{"compound": "tetragonal MgZr₂Mo", "space_group": "P4/mmm, No. 123", "system": "(110)-oriented surface, 4.8 Å thick film", "method": "HSE12s", "remark": "doubtful: it includes the strain energy of another functional's geometry", "surface energy [J/m2]": 1.7}
{"compound": "trigonal VMoC", "space_group": "P3m1, No. 156", "system": "(112̄0)-oriented surface, 5.9 Å thick film", "method": "HSEsol", "DOS near E_F (about ±0.2 eV) [states/eV per atom]": 0.460}
{"compound": "tetragonal YCo₂Si₂", "space_group": "I4/mmm, No. 139", "method": "GGA-PBEsol", "DOS near E_F (about ±0.2 eV) [states/eV per atom]": 0.569}
{"compound": "N₂S₃Cl₂", "system": "2D form", "method": "GGA-PBEsol", "remark": "doubtful", "IP [eV]": 6.1}
{"compound": "MgZn5SSe5", "space_group": "Pm", "system": "neutral Se vacancy (site 3 of 5), 24-atom cell, from the pure elements", "method": "AM05", "remark": "doubtful: it includes the strain energy of another functional's geometry", "E_f [eV]": 3.9}
{"compound": "tetragonal ScHf₂NbO₈", "space_group": "I4̄, No. 82", "system": "neutral V(Hf) (4-fold site), 24-atom supercell", "method": "r²SCAN", "net spin magnetisation per cell [μB]": 4, "largest local spin magnetic moment μ_spin [μB]": 0.793}
{"compound": "Hf3Mn2Pd", "space_group": "P4/mmm", "system": "(110) surface, 4.5 Å film", "method": "HSEsol", "calculated bandgap [eV]": 0.0}
{"compound": "triclinic SrAu₁₀Zn₂", "space_group": "P1̄, No. 2", "system": "neutral V(Au) (14-fold site), 26-atom supercell", "method": "r²SCAN", "DOS near E_F (about ±0.4 eV) [states/eV per atom]": 0.270}
{"compound": "V3Te", "space_group": "Pm-3n", "system": "I substituting for Te, 1 in 8", "method": "r2SCAN+SOC", "substitution energy [eV]": 2.2}
{"compound": "tetragonal Pt₃CuAl₂", "space_group": "P4/mmm, No. 123", "system": "neutral V(Cu), 24 atoms per supercell, pure elements as reference", "method": "MS-PBEl", "remark": "doubtful: it includes the strain energy of another functional's geometry", "E_f [eV]": 1.0}
{"compound": "rhombohedral K₂FeRuO₆", "space_group": "R3m, No. 160", "method": "DFT-LDA", "remark": "doubtful: it includes the strain energy of another functional's geometry", "mixing enthalpy with respect to R3̄m KRuO₃ and R3̄m KFeO₃ [meV/atom]": -10.75}
{"compound": "ε-InSe", "system": "Ta(Se) (site 2 of 2), substitution level 1/16", "method": "r2SCAN+rVV10", "unit-cell parameter a [Å]": 4.057, "c [Å]": 16.11, "mean dopant-site bond length (CN = 3) [Å]": 2.615, "per-atom volume change ΔV/V_0 [%]": -2.493}